DFT results

Compound & Case & Functional & Remark & H/D diffusivity ratio, D$_{H}$/D$_{D}$, at 100 °C & H/D diffusivity ratio, D$_{H}$/D$_{D}$, at 200 °C & H/D diffusivity ratio, D$_{H}$/D$_{D}$, at 300 °C & H/D diffusivity ratio, D$_{H}$/D$_{D}$, at 400 °C \\
\hline
H_i in a-In-Ga-Zn-O (In:Ga:Zn = 2:1:3) & 162-atom model no. 2 & r²SCAN + transition-state theory & a learned potential made the glass; not checked against measurements & 1.4 & 1.4 & 1.4 & 1.4 \\
H_i in a-In-Ga-Zn-O (In:Ga:Zn = 2:1:1) & 171-atom model no. 3 & r²SCAN + transition-state theory & a learned potential made the glass; not checked against measurements & 2.5 & 2.1 & 1.8 & 1.7 \\
interstitial H in amorphous In-Zn oxide (In:Zn = 2:1) & 168-atom sample no. 7 & r²SCAN + transition-state theory & a learned potential made the glass; not checked against measurements & 2.1 & 1.7 & 1.5 & 1.4 \\
interstitial hydrogen in amorphous gallium zinc oxide (Ga:Zn = 1:1) & 162-atom model no. 6 & r²SCAN + transition-state theory & a learned potential made the glass; not checked against measurements & 3.0 & 2.3 & 1.9 & 1.7 \\
interstitial hydrogen in amorphous indium zinc oxide (In:Zn = 1:2) & 156-atom model no. 3 & r²SCAN + transition-state theory & a learned potential made the glass; not checked against measurements & 2.3 & 1.9 & 1.7 & 1.6 \\
H_i in a-In-Ga-Zn-O (In:Ga:Zn = 3:2:1) & 174-atom model no. 8 & r²SCAN + transition-state theory & a learned potential made the glass; not checked against measurements & 1.3 & 1.4 & 1.4 & 1.4 \\
interstitial H in amorphous In-Ga oxide (In:Ga = 2:1) & 180-atom sample no. 5 & r²SCAN + transition-state theory & a learned potential made the glass; not checked against measurements & 2.1 & 1.7 & 1.6 & 1.5 \\
interstitial hydrogen in amorphous indium gallium oxide (In:Ga = 1:5) & 180-atom model no. 7 & r²SCAN + transition-state theory & a learned potential made the glass; not checked against measurements & 1.4 & 1.5 & 1.4 & 1.4 \\
H_i in a-In-Ga-Sn-O (In:Ga:Sn = 4:1:1) & 155-atom model no. 1 & r²SCAN + transition-state theory & a learned potential made the glass; not checked against measurements & 2.0 & 1.6 & 1.4 & 1.3 \\
interstitial H in amorphous In-Ga-Zn oxide (In:Ga:Zn = 1:3:6) & 154-atom sample no. 5 & r²SCAN + transition-state theory & a learned potential made the glass; not checked against measurements & 5.1 & 2.8 & 2.1 & 1.8 \\
interstitial hydrogen in amorphous gallium zinc oxide (Ga:Zn = 5:1) & 174-atom model no. 5 & r²SCAN + transition-state theory & a learned potential made the glass; not checked against measurements & 2.7 & 2.0 & 1.8 & 1.7 \\
interstitial H in amorphous In-Ga-Zn oxide (In:Ga:Zn = 1:4:1) & 174-atom sample no. 3 & r²SCAN + transition-state theory & a learned potential made the glass; not checked against measurements & 1.8 & 1.6 & 1.5 & 1.5 \\
H_i in a-In-Ga-Zn-O (In:Ga:Zn = 5:1:6) & 162-atom model no. 4 & r²SCAN + transition-state theory & a learned potential made the glass; not checked against measurements & 2.9 & 2.2 & 1.8 & 1.7 \\
interstitial H in amorphous In-Zn oxide (In:Zn = 5:1) & 174-atom sample no. 6 & r²SCAN + transition-state theory & a learned potential made the glass; not checked against measurements & 1.6 & 1.5 & 1.5 & 1.4 \\
H_i in amorphous InGaZnO$_{4}$ & 168-atom model no. 2 & r²SCAN + transition-state theory & a learned potential made the glass; not checked against measurements & 1.5 & 1.5 & 1.5 & 1.5 \\
interstitial hydrogen in amorphous gallium zinc oxide (Ga:Zn = 2:1) & 168-atom model no. 1 & r²SCAN + transition-state theory & a learned potential made the glass; not checked against measurements & 4.3 & 2.9 & 2.3 & 2.0 \\
interstitial hydrogen in amorphous indium zinc oxide (In:Zn = 1:1) & 162-atom model no. 5 & r²SCAN + transition-state theory & a learned potential made the glass; not checked against measurements & 2.0 & 1.7 & 1.5 & 1.4 \\
H_i in amorphous Ga$_{2}$O$_{3}$ & 180-atom model no. 2 & r²SCAN + transition-state theory & a learned potential made the glass; not checked against measurements & 1.1 & 1.2 & 1.3 & 1.4 \\
interstitial hydrogen in amorphous indium gallium oxide (In:Ga = 3:1) & 180-atom model no. 7 & r²SCAN + transition-state theory & a learned potential made the glass; not checked against measurements & 2.8 & 2.0 & 1.6 & 1.5 \\
H_i in a-In-Ga-Zn-O (In:Ga:Zn = 4:2:3) & 168-atom model no. 4 & r²SCAN + transition-state theory & a learned potential made the glass; not checked against measurements & 2.2 & 1.7 & 1.5 & 1.4 \\
interstitial H in amorphous In-Ga-Zn oxide (In:Ga:Zn = 3:1:1) & 168-atom sample no. 3 & r²SCAN + transition-state theory & a learned potential made the glass; not checked against measurements & 1.8 & 1.6 & 1.4 & 1.3 \\
H_i in a-In-Ga-Zn-O (In:Ga:Zn = 1:2:1) & 171-atom model no. 1 & r²SCAN + transition-state theory & a learned potential made the glass; not checked against measurements & 2.3 & 2.0 & 1.9 & 1.8 \\
H_i in a-In-Ga-Zn-O (In:Ga:Zn = 2:3:1) & 174-atom model no. 2 & r²SCAN + transition-state theory & a learned potential made the glass; not checked against measurements & 1.8 & 1.5 & 1.4 & 1.3 \\
interstitial H in amorphous In-Ga-Zn oxide (In:Ga:Zn = 2:2:1) & 168-atom sample no. 5 & r²SCAN + transition-state theory & a learned potential made the glass; not checked against measurements & 6.2 & 3.4 & 2.4 & 2.0 \\